Computed values

We ran ωB97M-V//ωB97X-D3(BJ) on the gas-phase dissociation Hf(NMe2)3(NEtMe) → Hf(NMe2)2(NEtMe) + NMe2 (remark: not checked against measurements) and found that its BDE at 0 K is 4.19 eV.

When the gas-phase dissociation BCl(NH2) → BCl + NH2 is calculated with ωB97M-V//ωB97X-D3(BJ) (remark: not checked against measurements), the BDE at 0 K is 3.98 eV.

We ran PBE0-D3(BJ)//ωB97X-D3(BJ) on the gas-phase dissociation ZrF(NH2) → ZrF + NH2 (remark: not checked against measurements; a ground state's spin is unsure) and found that its BDE at 0 K is 4.45 eV.

We ran r2SCAN-D4//ωB97X-D3(BJ) on the removal of one hydrogen atom from an isolated AlH2(PH3) molecule to leave AlH(PH3) (remark: not checked against measurements) and found that its BDE at 0 K is 2.64 eV.

We ran r2SCAN-D4//ωB97X-D3(BJ) on the gas-phase dissociation SiHMe2 → SiMe2 + H (remark: not checked against measurements) and found that its BDE at 0 K is 3.04 eV.

When the gas-phase dissociation MgCl(OiPr) → Mg(OiPr) + Cl is calculated with ωB97M-V//ωB97X-D3(BJ) (remark: not checked against measurements), the BDE at 0 K is 4.87 eV.

When vapor-phase LaCl3(C2H4) splitting into neutral LaCl3 and C2H4 fragments is calculated with B2GP-PLYP-D3(BJ)//ωB97X-D3(BJ) (remark: not checked against measurements), the BDE at 0 K is 0.75 eV.

When the removal of one iodine atom from an isolated CBr2I molecule to leave CBr2 is calculated with CCSD(T)//ωB97X-D3(BJ) (remark: not checked against measurements), the BDE at 0 K is 1.64 eV.

When the removal of one hydrogen atom from an isolated CrO2H2 molecule to leave CrO2H is calculated with ωB97M-V//ωB97X-D3(BJ) (remark: not checked against measurements; the double hybrid and the other functionals disagree), the BDE at 0 K is 2.10 eV.

When the removal of one bromine atom from an isolated CoBr3 molecule to leave CoBr2 is calculated with r2SCAN-D4//ωB97X-D3(BJ) (remark: not checked against measurements), the BDE at 0 K is 2.09 eV.

We ran PBE0-D3(BJ)//ωB97X-D3(BJ) on the gas-phase dissociation Co(CO)2(NO)(NCMe) → Co(CO)(NO)(NCMe) + CO (NCMe: acetonitrile) (remark: not checked against measurements) and found that its BDE at 0 K is 1.27 eV.

When vapor-phase AsH2(SiH3) splitting into neutral AsH2 and SiH3 fragments is calculated with PBE0-D3(BJ)//ωB97X-D3(BJ) (remark: not checked against measurements), the BDE at 0 K is 2.73 eV.